DFT results

crystal	symmetry	theory	g(EF) [per eV per atom]
Mg8Ni2Pd	C2/m	r2SCAN meta-GGA	0.39